First-principles data

Compound; Symmetry; Case; measured; Theory; Remark; Result
ordered Mg₀.₂₅Hg₀.₇₅S₀.₂₅Se₀.₅Te₀.₂₅; Cm; -; -; HSE06; -; calculated VBM–CBM gap 0.80 eV
ordered K₀.₅Rb₁.₅AgSb; Pm; -; -; r2SCAN+D4; -; "average high-frequency dielectric constant 6.149; long-wavelength index of refraction (isotropic average) 2.480"
Hf₂PdSi₂; Immm; under 4.5 GPa; -; r2SCAN; -; "lattice constant a 3.762 Å; lattice constant b 5.326 Å; unit cell dimension c 8.021 Å; crystal density 10.74 g cm⁻³; average distance from each atom to its closest neighbor 2.513 Å; shortest Si–neighbor distance in the first coordination shell 2.327 Å"
BeCd₃STe₃; Cm; -; -; r2SCAN; -; "lowest zone-center optical phonon frequency (negative if imaginary) 45.65 1/cm; average high-frequency dielectric constant 7.111; long-wavelength index of refraction (isotropic average) 2.667"
AsPtY; P-6m2; -; -; rSCAN; -; "density of electronic states g(E) within roughly 0.2 eV on either side of the Fermi level 0.360 states/eV per atom; average band velocity magnitude at EF 5.452 10⁵ m/s"
CaClSTl; R3m; -; -; LDA; -; heat of formation -1.69 eV per atom
Hg3Mg3S5Te; P3m1; -; -; r2SCAN+SOC; -; cell volume per atom 25.6 A^3/atom
Al₂In₂N₇Sc₃; R-3m; (0001) biaxial strain, ε = +2%; -; LDA; -; calculated VBM–CBM gap 0.62 eV
AgBa₂Br₆K; R3; -; -; PBEsol; -; static dielectric constant ε0 7.1
Cd5HgSe6; P3m1; -; -; PET-MAD-S 1.6 (machine-learned potential); -; heat of formation -0.68 eV per atom
CuPt-ordered Ga₀.₅Al₀.₅As; R3m; under 0.5 GPa; Ga0.5Al0.5As (alloy, F-43m) at ambient pressure: thermal conductivity = 11 W/(m K) (alloy); PBEsol; -; "lowest zone-center optical phonon frequency (negative if imaginary) 62.27 1/cm; direction-averaged lattice contribution to the thermal conductivity at room temperature 35.42 W m-1 K-1; κL perpendicular to c at room temperature 36.80 W m-1 K-1; κL,c(300 K) 32.64 W m-1 K-1; direction-averaged lattice contribution to the thermal conductivity at room temperature with every element isotopically pure 35.87 W m-1 K-1"
BaPb₃S₂Se₄Sr₂; C2; -; -; EV93; -; hole effective mass (harmonic mean over directions) 0.406 m₀
ilmenite-type NiO₃Ti; -; -; ordered moment = 2.3 μB (for Ni, neutron diffraction); PBEsol; not the ground state; largest local spin magnetic moment μ_spin 1.506 Bohr magnetons
YSbV2O8; P2; -; -; HSE06; -; "crystal density 4.076 g cm⁻³; average distance from each atom to its closest neighbor 1.784 Å; lattice constant a 5.307 Å; lattice constant b 6.085 Å; unit cell dimension c 6.113 Å; conventional-cell β 114.6 degrees"
HfTaSi; Ima2; on the lattice of HfZrSi; -; PBEsol; -; density of electronic states g(E) within roughly 0.2 eV on either side of the Fermi level 0.589 states/eV per atom
Ag₄CaCd; F-43m; -; -; MACE-MPA-0 (machine-learned potential); -; heat of formation -0.21 eV per atom
BaMnO2; Cmcm; -; -; MACE-MPA-0 (machine-learned potential); doubtful: it relaxed to a cell whose proportions differ from the given one's by over 8%; cell volume per atom 18.0 A^3/atom
Ca₂Co₃Cu; R-3m; -; -; r2SCAN; -; lowest zone-center optical phonon frequency (negative if imaginary) 127.2 1/cm
CGaTi₃; Cmcm; -; -; r2SCAN; -; calculated VBM–CBM gap 0.00 eV
B₆Hf₂Sc; P6/mmm; -; -; r2SCAN; -; heat of formation -1.04 eV per atom
Be5Pt; F-43m; -; -; PBEsol; -; "lowest zone-center optical phonon frequency (negative if imaginary) 281.8 1/cm; direction-averaged lattice contribution to the thermal conductivity at room temperature 18.78 W m-1 K-1; direction-averaged lattice contribution to the thermal conductivity at room temperature with every element isotopically pure 18.98 W m-1 K-1"
CGe₃PbSi₃; R3m; -; -; r2SCAN; -; heat of formation 0.28 eV per atom
hafnium oxide; C2/m; -; HfO2 (phase not stated): band gap = 6.0 eV; DD-RSH-CAM; -; calculated VBM–CBM gap 7.93 eV
BCdCl₂O₃RbZn; R3; -; -; r2SCAN; -; heat of formation -1.96 eV per atom